Q: What does derived from HSE06, and from the study of self-trapping (r2SCAN+rVV10, with the carrier's self-interaction removed), with any spin-orbit correction give for orthorhombic TaMg₂N₃ [Cmc2₁]?
A: The calculated separation of the self-trapped hole level from the CBM (any SOC correction included in the gap) is 3.55 eV.

Task: estimate the vdW-DF-cx result for rhombohedral InScTe₃ [R3m].
Answer: total magnetic moment per atom 0.00 μB per atom

Q: What does r²SCAN give for Pb7SiO16 [Immm]?
A: The average volume per atom is 13.3 Å³/atom.

Task: estimate the r2SCAN+rVV10 result for orthorhombic Zn₂Au₄Dy₃ [Pnma].
Answer: mean specific surface energy of the Wulff polyhedron 1.43 J m-2, area fraction of the dominant facet family in the Wulff shape 29 %, flatness of the equilibrium crystal habit 1.199, elongation of the Wulff polyhedron 1.02, particle sphericity from the Wulff construction 0.96 and E_form (5 nm NP) -0.576 eV per atom